First-principles data

According to revPBE0+SOC, CuAgCdSnSe4 in I-4, No. 82 has a computed E_gap of 1.16 eV.